First-principles data

the aqueous cleavage of the Si-Cl bond of SiCl(OH)2-Cl by water (helped by HF), 3 further explicit waters, etchant at 1 mol/L, associative path by ωB97M-V/SMD//B3LYP-D4 (remark: this method missed its lab check) -> electronic energy of the reactant complex relative to the separated reactants -42.5 kJ/mol, electronic energy of the first transition state relative to the separated reactants (Si-O forms) -22.1 kJ/mol, electronic energy of the intermediate relative to the separated reactants (adduct) -41.0 kJ/mol, electronic energy of the second transition state relative to the separated reactants (Si-Cl breaks and 3 H transfers) -28.0 kJ/mol, electronic energy of the product complex relative to the separated reactants -79.7 kJ/mol
Ge-H oxidation in Ge(GeH3)2(SiH3)-H (SiGe model cluster) by CH3COOOH(aq), single-step oxidation in 1 M etchant, 3 extra water molecules treated explicitly by ωB97M-V/SMD//B3LYP-D4 (remark: this method missed its lab check) -> electronic energy of the reactant complex relative to the separated reactants -36.2 kJ/mol, electronic energy of the product complex relative to the separated reactants -403.9 kJ/mol
aqueous cleavage of the Ge-S bond of Ge(OH)3-SGeH3 (a cluster model of sulfur-passivated germanium) by H2O2 (keeping its O-O bond), 3 additional explicit H₂O, etchant at 1 mol L⁻¹, associative reaction path by ωB97M-V/SMD//B3LYP-D4 (remark: this method missed its lab check) -> electronic energy of the reactant complex relative to the separated reactants -46.8 kJ/mol, electronic energy of the first transition state relative to the separated reactants (Ge-O forms and 2 H transfers) 15.2 kJ/mol, electronic energy of the first intermediate relative to the separated reactants (adduct) -7.0 kJ/mol, electronic energy of the second transition state relative to the separated reactants (H transfer) 49.9 kJ/mol, electronic energy of the second intermediate relative to the separated reactants (adduct) 33.4 kJ/mol, electronic energy of the third transition state relative to the separated reactants (Ge-S breaks) 35.5 kJ/mol
aqueous cleavage of the Al-O bond of [Al(OH)3-OSi(OH)3]⁻ (a cluster model of a silicate of Al) by F⁻, 1 M etchant, 3 more waters treated explicitly, bond from the metal to the incoming group forms first by ωB97M-V/SMD//B3LYP-D4 (remark: this method missed its lab check; continuum solvation is poor at so high a charge; includes the metal's uptake of water; the metal may hold too few waters; forms with a further bridge, which can be much lower, were left out) -> electronic energy of the reactant complex relative to the separated reactants -68.7 kJ/mol, electronic energy of the first transition state relative to the separated reactants (Al-F forms) -45.5 kJ/mol, electronic energy of the intermediate relative to the separated reactants (with the bond whole and a new group other than water on the metal) -68.1 kJ/mol, electronic energy of the second transition state relative to the separated reactants (Al-O breaks) -29.7 kJ/mol, electronic energy of the product complex relative to the separated reactants -48.1 kJ/mol
rupture of the Si–N linkage upon H2F3⁻ attack on Si(NH2)3–N(SiH3)2 (a molecular model of silicon nitride) in aqueous media, 3 additional explicit H₂O, etchant at 1 mol L⁻¹, associative reaction path by ωB97M-V/SMD//B3LYP-D4 (remark: this method missed its lab check) -> electronic energy of the reactant complex relative to the separated reactants -67.4 kJ/mol, electronic energy of the first transition state relative to the separated reactants (Si-F forms) -57.9 kJ/mol, electronic energy of the first intermediate relative to the separated reactants (adduct) -108.8 kJ/mol, electronic energy of the second transition state relative to the separated reactants (H transfer) -85.2 kJ/mol, electronic energy of the second intermediate relative to the separated reactants (adduct) -88.0 kJ/mol, electronic energy of the third transition state relative to the separated reactants (Si-N breaks) -63.8 kJ/mol
the aqueous cleavage of the Si-O bond of Si(NH2)3-OSiH3 (a cluster model of silicon oxynitride) by F⁻, 3 further explicit waters, etchant at 1 mol/L, associative path by ωB97M-V/SMD//B3LYP-D4 (remark: this method missed its lab check) -> electronic energy of the reactant complex relative to the separated reactants -38.8 kJ/mol, electronic energy of the first transition state relative to the separated reactants (Si-F forms) -15.8 kJ/mol, electronic energy of the intermediate relative to the separated reactants (adduct) -47.5 kJ/mol, electronic energy of the second transition state relative to the separated reactants (Si-O breaks) 3.2 kJ/mol, electronic energy of the product complex relative to the separated reactants -67.6 kJ/mol
aqueous-phase scission of the germanium–silicon bond in GeH(OH)2-SiH3 (a molecular model for SiGe) by the F⁻ ion, 3 additional explicit H₂O, etchant at 1 mol L⁻¹, associative reaction path by ωB97M-V/SMD//B3LYP-D4 (remark: this method missed its lab check) -> electronic energy of the reactant complex relative to the separated reactants -51.3 kJ/mol, electronic energy of the first transition state relative to the separated reactants (Ge-F forms) -28.3 kJ/mol, electronic energy of the first intermediate relative to the separated reactants (adduct) -38.0 kJ/mol, electronic energy of the second transition state relative to the separated reactants (Ge-Si breaks) 64.0 kJ/mol, electronic energy of the second intermediate relative to the separated reactants (with the bond broken and a new group on the center) 59.9 kJ/mol, electronic energy of the third transition state relative to the separated reactants (H transfer) 72.7 kJ/mol
Ge–Ge bond cleavage by water in the Ge cluster model GeH(OH)2-GeH3 in the aqueous phase, +3 explicit H2O, pure H2O, direct, no adduct by ωB97M-V/SMD//B3LYP-D4 (remark: this method missed its lab check) -> electronic energy of the reactant complex relative to the separated reactants -36.1 kJ/mol, electronic energy of the first transition state relative to the separated reactants (Ge-O forms, Ge-Ge breaks and H transfer) 96.3 kJ/mol, electronic energy of the intermediate relative to the separated reactants (with the bond broken and a new group on the center) 89.2 kJ/mol, electronic energy of the second transition state relative to the separated reactants (2 H transfers) 113.1 kJ/mol, electronic energy of the product complex relative to the separated reactants -31.1 kJ/mol
the aqueous cleavage of the Si-N bond of Si(OH)3-N(SiH3)2 (a cluster model of silicon nitride) by NH2OH (by its O), 3 further explicit waters, etchant at 1 mol/L, associative path by ωB97M-V/SMD//B3LYP-D4 (remark: this method missed its lab check) -> electronic energy of the reactant complex relative to the separated reactants -53.3 kJ/mol, electronic energy of the first transition state relative to the separated reactants (Si-O forms) -20.1 kJ/mol, electronic energy of the first intermediate relative to the separated reactants (adduct) -34.9 kJ/mol, electronic energy of the second transition state relative to the separated reactants (H transfer) 19.2 kJ/mol, electronic energy of the second intermediate relative to the separated reactants (adduct) -16.9 kJ/mol, electronic energy of the third transition state relative to the separated reactants (Si-N breaks) -14.1 kJ/mol
the aqueous cleavage of the Si-C bond of SiF3-CH3 (a cluster model of a low-k organosilicate) by HF2⁻, 6 further explicit waters, etchant at 1 mol/L, associative path by ωB97M-V/SMD//B3LYP-D4 (remark: this method missed its lab check) -> electronic energy of the reactant complex relative to the separated reactants -12.4 kJ/mol, electronic energy of the first intermediate relative to the separated reactants (adduct) -48.1 kJ/mol, electronic energy of the second transition state relative to the separated reactants (Si-F forms and H transfer) -20.1 kJ/mol, electronic energy of the second intermediate relative to the separated reactants (adduct) -41.2 kJ/mol, electronic energy of the third transition state relative to the separated reactants (Si-C breaks and H transfer) 61.8 kJ/mol, electronic energy of the product complex relative to the separated reactants -126.3 kJ/mol
the aqueous cleavage of the Ge-S bond of Ge(OH)3-SGeH3 (a cluster model of sulfur-passivated germanium) by HF with H3O⁺, 3 further explicit waters, etchant at 1 mol/L, its parts already together, associative path by ωB97M-V/SMD//B3LYP-D4 (remark: this method missed its lab check) -> electronic energy of the reactant complex relative to the separated reactants -49.3 kJ/mol, electronic energy of the first transition state relative to the separated reactants (Ge-F forms and H transfer) -32.4 kJ/mol, electronic energy of the first intermediate relative to the separated reactants (adduct) -38.1 kJ/mol, electronic energy of the second transition state relative to the separated reactants (H transfer) -1.2 kJ/mol, electronic energy of the second intermediate relative to the separated reactants (adduct) -16.3 kJ/mol, electronic energy of the third transition state relative to the separated reactants (Ge-S breaks) -15.5 kJ/mol
aqueous cleavage of the Si-Si bond of Si(OH)-Si under the dimer of a nine-atom cage cut from Si(100) and capped with H (a cluster model of silicon) by F⁻, 3 additional explicit H₂O, etchant at 1 mol L⁻¹, associative reaction path by ωB97M-V/SMD//B3LYP-D4 (remark: this method missed its lab check) -> electronic energy of the reactant complex relative to the separated reactants -51.9 kJ/mol, electronic energy of the first transition state relative to the separated reactants (Si-F forms) -38.4 kJ/mol, electronic energy of the first intermediate relative to the separated reactants (adduct) -46.4 kJ/mol, electronic energy of the second transition state relative to the separated reactants (Si-Si breaks) -19.2 kJ/mol, electronic energy of the second intermediate relative to the separated reactants (with the bond broken and a new group on the center) -17.9 kJ/mol, electronic energy of the third transition state relative to the separated reactants (H transfer) -4.2 kJ/mol
acid-mediated (H3O⁺) hydrolytic rupture of the Ge–O bond in the oxidized-SiGe model compound Ge(OH)3-OSiH3 in water, 3 additional explicit H₂O, etchant at 1 mol L⁻¹, associative reaction path by ωB97M-V/SMD//B3LYP-D4 (remark: this method missed its lab check; probably too high, as the hydronium must stay beside the bond) -> electronic energy of the reactant complex relative to the separated reactants -40.4 kJ/mol, electronic energy of the first transition state relative to the separated reactants (Ge-O forms) -28.2 kJ/mol, electronic energy of the first intermediate relative to the separated reactants (adduct) -39.1 kJ/mol, electronic energy of the second transition state relative to the separated reactants (H transfer) -16.5 kJ/mol, electronic energy of the second intermediate relative to the separated reactants (adduct) -22.1 kJ/mol, electronic energy of the third transition state relative to the separated reactants (Ge-O breaks and H transfer) -4.6 kJ/mol
Si(GeH3)(SiH3)(OH)-H + HF (Si-H cleavage in water, SiGe cluster model), 3 additional explicit H₂O, etchant at 1 mol L⁻¹, associative reaction path by ωB97M-V/SMD//B3LYP-D4 (remark: this method missed its lab check) -> electronic energy of the reactant complex relative to the separated reactants -32.3 kJ/mol, electronic energy of the first transition state relative to the separated reactants (Si-F forms and 2 H transfers) 3.3 kJ/mol, electronic energy of the intermediate relative to the separated reactants (adduct) -9.1 kJ/mol, electronic energy of the second transition state relative to the separated reactants (Si-H breaks and H transfer) 20.0 kJ/mol, electronic energy of the product complex relative to the separated reactants -101.9 kJ/mol
rupture of the silicon–carbon bond of the low-k organosilicate model compound Si(CH3)3-CH3 by the F⁻ anion in an aqueous medium, 3 extra explicit H2O, [etchant] = 1 M, direct route, no adduct by ωB97M-V/SMD//B3LYP-D4 (remark: this method missed its lab check) -> electronic energy of the reactant complex relative to the separated reactants -24.5 kJ/mol, electronic energy of the transition state relative to the separated reactants (Si-F forms, Si-C breaks and 2 H transfers) 135.8 kJ/mol, electronic energy of the product complex relative to the separated reactants -53.0 kJ/mol
Si–Si bond cleavage by water in the Si cluster model SiH2(OH)-SiH3 in the aqueous phase, +3 explicit H2O, pure H2O, direct, no adduct by ωB97M-V/SMD//B3LYP-D4 (remark: this method missed its lab check) -> electronic energy of the reactant complex relative to the separated reactants -29.3 kJ/mol, electronic energy of the first transition state relative to the separated reactants (Si-O forms, Si-Si breaks and H transfer) 60.4 kJ/mol, electronic energy of the intermediate relative to the separated reactants (with the bond broken and a new group on the center) 38.9 kJ/mol, electronic energy of the second transition state relative to the separated reactants (2 H transfers) 43.4 kJ/mol, electronic energy of the product complex relative to the separated reactants -127.3 kJ/mol
Si-N bond-breaking reaction in wet etching of silicon nitride by aqueous F⁻ (cluster model Si(OH)3-NHSiF3), 3 additional explicit H₂O, etchant at 1 mol L⁻¹, associative reaction path by ωB97M-V/SMD//B3LYP-D4 (remark: this method missed its lab check) -> electronic energy of the reactant complex relative to the separated reactants -65.8 kJ/mol, electronic energy of the first transition state relative to the separated reactants (Si-F forms) -5.8 kJ/mol, electronic energy of the intermediate relative to the separated reactants (adduct) -73.5 kJ/mol, electronic energy of the second transition state relative to the separated reactants (Si-N breaks) -9.0 kJ/mol, electronic energy of the product complex relative to the separated reactants -71.7 kJ/mol
acid-mediated (H3O⁺) hydrolytic rupture of the Ge–O bond in the oxidized-SiGe model compound Ge(OH)2F-OSiH3 in water, 3 additional explicit H₂O, etchant at 1 mol L⁻¹, associative reaction path by ωB97M-V/SMD//B3LYP-D4 (remark: this method missed its lab check; probably too high, as the hydronium must stay beside the bond) -> electronic energy of the reactant complex relative to the separated reactants -39.4 kJ/mol, electronic energy of the first transition state relative to the separated reactants (Ge-O forms) -31.8 kJ/mol, electronic energy of the first intermediate relative to the separated reactants (adduct) -52.9 kJ/mol, electronic energy of the second transition state relative to the separated reactants (2 H transfers) -20.9 kJ/mol, electronic energy of the second intermediate relative to the separated reactants (adduct) -36.7 kJ/mol, electronic energy of the third transition state relative to the separated reactants (Ge-O breaks) -23.8 kJ/mol
the aqueous cleavage of the Sn-O bond of Sn(OH)3-OSn(OH)3 (a cluster model of SnO2) by HO2⁻ (keeping its O-O bond), 3 further explicit waters, etchant at 1 mol/L, a path on which the metal first binds the new group by ωB97M-V/SMD//B3LYP-D4 (remark: this method missed its lab check; includes the metal's uptake of water; the metal may hold too few waters; forms with a further bridge, which can be much lower, were left out) -> electronic energy of the reactant complex relative to the separated reactants -195.3 kJ/mol, electronic energy of the first transition state relative to the separated reactants (Sn-O forms) -192.0 kJ/mol, electronic energy of the first intermediate relative to the separated reactants (with the bond whole and a new group other than water on the metal) -203.7 kJ/mol, electronic energy of the second transition state relative to the separated reactants (2 H transfers) -175.3 kJ/mol, electronic energy of the second intermediate relative to the separated reactants (with the bond whole and a new group other than water on the metal) -212.2 kJ/mol, electronic energy of the third transition state relative to the separated reactants (Sn-O breaks) -168.9 kJ/mol
aqueous Si–N cleavage of the Si(OH)3-NH2 cluster model of SiN_x with water as the reactant and NH3 as the promoter, 3 additional explicit H₂O, etchant at 1 mol L⁻¹, associative reaction path by ωB97M-V/SMD//B3LYP-D4 (remark: this method missed its lab check) -> electronic energy of the reactant complex relative to the separated reactants -49.3 kJ/mol, electronic energy of the first transition state relative to the separated reactants (Si-O forms and H transfer) -16.0 kJ/mol, electronic energy of the first intermediate relative to the separated reactants (adduct) -55.7 kJ/mol, electronic energy of the second transition state relative to the separated reactants (H transfer) -55.9 kJ/mol, electronic energy of the second intermediate relative to the separated reactants (adduct) -80.6 kJ/mol, electronic energy of the third transition state relative to the separated reactants (Si-N breaks) -55.0 kJ/mol
HF-mediated Si–N bond cleavage in the Si(NH2)2F-NHSiH3 cluster model of SiN_x in water, 4 additional explicit H₂O, etchant at 1 mol L⁻¹, associative reaction path by ωB97M-V/SMD//B3LYP-D4 (remark: this method missed its lab check) -> electronic energy of the reactant complex relative to the separated reactants -50.4 kJ/mol, electronic energy of the first transition state relative to the separated reactants (Si-F forms) -43.9 kJ/mol, electronic energy of the first intermediate relative to the separated reactants (adduct) -129.6 kJ/mol, electronic energy of the second transition state relative to the separated reactants (Si-O forms) -71.1 kJ/mol, electronic energy of the second intermediate relative to the separated reactants (adduct) -79.3 kJ/mol, electronic energy of the third transition state relative to the separated reactants (2 H transfers) -70.5 kJ/mol
aqueous cleavage of the B-O bond of B(OH)2-OSi(OH)3 (a cluster model of borosilicate glass) by water (helped by acetic acid), 3 additional explicit H₂O, etchant at 1 mol L⁻¹, associative reaction path by ωB97M-V/SMD//B3LYP-D4 (remark: this method missed its lab check) -> electronic energy of the reactant complex relative to the separated reactants -64.2 kJ/mol, electronic energy of the first transition state relative to the separated reactants (B-O forms) -28.0 kJ/mol, electronic energy of the first intermediate relative to the separated reactants (adduct) -44.4 kJ/mol, electronic energy of the second transition state relative to the separated reactants (2 H transfers) -8.9 kJ/mol, electronic energy of the second intermediate relative to the separated reactants (adduct) -21.7 kJ/mol, electronic energy of the third transition state relative to the separated reactants (B-O breaks) -21.8 kJ/mol
aqueous cleavage of the Si-O bond of Si(CH3)(OH)2-OSiH3 (a cluster model of a low-k organosilicate) by water (helped by NH4⁺), 3 additional explicit H₂O, etchant at 1 mol L⁻¹, associative reaction path by ωB97M-V/SMD//B3LYP-D4 (remark: this method missed its lab check) -> electronic energy of the reactant complex relative to the separated reactants -48.2 kJ/mol, electronic energy of the first transition state relative to the separated reactants (Si-O forms and 2 H transfers) 38.4 kJ/mol, electronic energy of the intermediate relative to the separated reactants (adduct) 33.6 kJ/mol, electronic energy of the second transition state relative to the separated reactants (Si-O breaks and 2 H transfers) 40.4 kJ/mol, electronic energy of the product complex relative to the separated reactants -31.9 kJ/mol
aqueous cleavage of the Ge-N bond of Ge(OH)3-NHGeH3 (a cluster model of germanium oxynitride) by F⁻, 3 additional explicit H₂O, etchant at 1 mol L⁻¹, associative reaction path by ωB97M-V/SMD//B3LYP-D4 (remark: this method missed its lab check) -> electronic energy of the reactant complex relative to the separated reactants -61.3 kJ/mol, electronic energy of the first transition state relative to the separated reactants (Ge-F forms) -51.9 kJ/mol, electronic energy of the first intermediate relative to the separated reactants (adduct) -71.6 kJ/mol, electronic energy of the second transition state relative to the separated reactants (H transfer) -29.9 kJ/mol, electronic energy of the second intermediate relative to the separated reactants (adduct) -43.9 kJ/mol, electronic energy of the third transition state relative to the separated reactants (H transfer) -33.7 kJ/mol
aqueous cleavage of the Si-H bond of Si(OSiH3)3-H (a cluster model of silicon's native oxide) by water (helped by H3PO4), 3 additional explicit H₂O, etchant at 1 mol L⁻¹, associative reaction path by ωB97M-V/SMD//B3LYP-D4 (remark: this method missed its lab check) -> electronic energy of the reactant complex relative to the separated reactants -27.5 kJ/mol, electronic energy of the first transition state relative to the separated reactants (Si-O forms) 0.4 kJ/mol, electronic energy of the intermediate relative to the separated reactants (adduct) -3.0 kJ/mol, electronic energy of the second transition state relative to the separated reactants (Si-H breaks and 2 H transfers) 57.4 kJ/mol, electronic energy of the product complex relative to the separated reactants -95.7 kJ/mol
rupture of the Si–Si bond in Si(OH)3-SiH3 (a cluster representing silicon) by hydrolysis in aqueous medium with NH3 as promoter, 3 additional explicit H₂O, etchant at 1 mol L⁻¹, associative reaction path by ωB97M-V/SMD//B3LYP-D4 (remark: this method missed its lab check) -> electronic energy of the reactant complex relative to the separated reactants -47.0 kJ/mol, electronic energy of the first transition state relative to the separated reactants (Si-O forms) -8.8 kJ/mol, electronic energy of the first intermediate relative to the separated reactants (adduct) -36.9 kJ/mol, electronic energy of the second transition state relative to the separated reactants (Si-Si breaks) -19.3 kJ/mol, electronic energy of the second intermediate relative to the separated reactants (with the bond broken and a new group on the center) -47.5 kJ/mol, electronic energy of the third transition state relative to the separated reactants (H transfer) -35.6 kJ/mol
SiF3–CH3 + H3O⁺(aq) (Si–C acid hydrolysis, low-k OSG cluster model), 6 additional explicit H₂O, etchant at 1 mol L⁻¹, associative reaction path by ωB97M-V/SMD//B3LYP-D4 (remark: this method missed its lab check; probably too high, as the hydronium must stay beside the bond) -> electronic energy of the reactant complex relative to the separated reactants -18.9 kJ/mol, electronic energy of the first transition state relative to the separated reactants (Si-O forms and H transfer) 4.9 kJ/mol, electronic energy of the intermediate relative to the separated reactants (adduct) -17.9 kJ/mol, electronic energy of the second transition state relative to the separated reactants (Si-C breaks and H transfer) 99.2 kJ/mol, electronic energy of the product complex relative to the separated reactants -106.8 kJ/mol
the aqueous cleavage of the Si-O bond of Si(OSiH3)2F-OSiH3 (a cluster model of SiO2) by HF2⁻ with NH4⁺, 3 further explicit waters, etchant at 1 mol/L, its parts already together, associative path by ωB97M-V/SMD//B3LYP-D4 (remark: this method missed its lab check) -> electronic energy of the reactant complex relative to the separated reactants -25.7 kJ/mol, electronic energy of the first transition state relative to the separated reactants (Si-F forms) -26.9 kJ/mol, electronic energy of the intermediate relative to the separated reactants (adduct) -59.7 kJ/mol, electronic energy of the second transition state relative to the separated reactants (Si-O breaks and H transfer) -21.6 kJ/mol, electronic energy of the product complex relative to the separated reactants -73.7 kJ/mol
aqueous Si(OH)3-OSi(OH)3 + H2SO4 reaction (Si–O cleavage, SiO2 cluster model), with 3 extra water molecules treated explicitly, 1 mol L⁻¹ preassembled etchant, via an associative pathway by ωB97M-V/SMD//B3LYP-D4 (remark: this method missed its lab check) -> electronic energy of the reactant complex relative to the separated reactants -68.7 kJ/mol, electronic energy of the first transition state relative to the separated reactants (Si-O forms and H transfer) -12.5 kJ/mol, electronic energy of the first intermediate relative to the separated reactants (adduct) -14.9 kJ/mol, electronic energy of the second transition state relative to the separated reactants (H transfer) -5.1 kJ/mol, electronic energy of the second intermediate relative to the separated reactants (adduct) -15.9 kJ/mol, electronic energy of the third transition state relative to the separated reactants (Si-O breaks) -8.8 kJ/mol
Si-O scission by H2F3⁻(aq) in Si(CH3)3-OSi(OH)3 (silylated oxide/low-k cluster model), 3 extra explicit H2O, [etchant] = 1 M, direct route, no adduct by ωB97M-V/SMD//B3LYP-D4 (remark: this method missed its lab check) -> electronic energy of the reactant complex relative to the separated reactants -59.4 kJ/mol, electronic energy of the transition state relative to the separated reactants (Si-F forms, Si-O breaks and 2 H transfers) 7.5 kJ/mol, electronic energy of the product complex relative to the separated reactants -63.8 kJ/mol
Ge-Si bond breaking by HF2⁻(aq) in SiGe modeled as a GeH(OH)2-SiH3 cluster, 3 extra explicit H2O, [etchant] = 1 M, direct route, no adduct by ωB97M-V/SMD//B3LYP-D4 (remark: this method missed its lab check) -> electronic energy of the reactant complex relative to the separated reactants -47.9 kJ/mol, electronic energy of the first transition state relative to the separated reactants (Ge-F forms, Ge-Si breaks and 2 H transfers) 81.6 kJ/mol, electronic energy of the intermediate relative to the separated reactants (with the bond broken and a new group on the center) 74.6 kJ/mol, electronic energy of the second transition state relative to the separated reactants (3 H transfers) 85.9 kJ/mol, electronic energy of the product complex relative to the separated reactants -94.8 kJ/mol
the aqueous cleavage of the Si-Si bond of SiH(SiH3)2-SiH3 (a cluster model of silicon) by NH3, 3 further explicit waters, etchant at 1 mol/L, direct path with no adduct by ωB97M-V/SMD//B3LYP-D4 (remark: this method missed its lab check) -> electronic energy of the reactant complex relative to the separated reactants -22.0 kJ/mol, electronic energy of the transition state relative to the separated reactants (Si-N forms, Si-Si breaks and H transfer) 114.4 kJ/mol, electronic energy of the product complex relative to the separated reactants -36.6 kJ/mol